DFT results

compound; symmetry; case; method; remark; result; experiment
CsRbO2; C2/c; -; r²SCAN; -; mean distance from the Rb site to its 4 nearest neighbours 2.825 Å; -
MoCo2Ni; I-4m2; -; PBEsol; -; magnetic moment 0.30 μB/atom; -
sodium niobate; P4mm; +5.4% shear strain between [001] and [110]; r²SCAN; -; calculated band gap 2.43 eV; unstrained NaNbO3 (perovskite, Pbcm): band gap 3.3 eV
Cd2Hg2S3Se; Pm; -0.75% biaxial strain in the (010) plane; HSE06; -; volume 26.4 Å³/atom; -
HfNbSnS6; P-31c; -; rev-vdW-DF2; -; volume 21.9 Å³/atom; -
Heusler LuNi2Sn; Fm-3m; on the lattice of UNi2Sn; N12; -; bulk modulus 107 GPa; -
Zr3Ti3Sn2Si; P-62m; -; r2SCAN-L; -; density of states within about 0.2 eV of the Fermi level 0.553 states/eV per atom; -
FeCoNi2; Pmm2; -; MS2; -; "density of states within about 0.2 eV of the Fermi level 0.404 states/eV per atom; spin polarisation near the Fermi level -26.51 %; largest spin moment on one atom 2.935 μB"; -
Cd3HgSe4; R3m; -; PET-MAD-S 1.6 (machine-learned potential); -; "shear modulus (Hill average) 14.45 GPa; Young's modulus (Hill average) 39.39 GPa; elastic constant C11 71.83 GPa; elastic constant C12 38.12 GPa; elastic constant C13 33.63 GPa; elastic constant C33 76.14 GPa"; -
SnCdS2; P-3m1; on the lattice of SnHgS2; PET-OMat-S (machine-learned potential); doubtful: it relaxed to a cell whose proportions differ from the given one's by over 8%; bulk modulus 13 GPa; -
Au8Ag3; C2/m; -; EAM (force field); -; bulk modulus 154 GPa; -
Nb5VCoAu; Pmm2; -; r²SCAN; -; density of states within about 0.2 eV of the Fermi level 1.182 states/eV per atom; -
TaMo3Se8; P-6m2; +1.6% biaxial strain in the (0001) plane; r2SCAN+rVV10; -; density of states within about 0.4 eV of the Fermi level 0.196 states/eV per atom; -
mercurous fluoride; I4/mmm; -; evGW@r2SCAN; -; calculated smallest direct gap 4.825 eV; -
Ni2CuIn2; P3m1; -; MACE-MPA-0 (machine-learned potential); -; "elastic constant C44 32.70 GPa; Poisson's ratio (Hill average) 0.332; longitudinal speed of sound in a polycrystal 4.237 km/s; transverse speed of sound in a polycrystal 2.123 km/s; elastic Debye temperature 278.5 K"; -
SnGeO3; Cmcm; -; HSE06; -; formation energy -1.36 eV/atom; -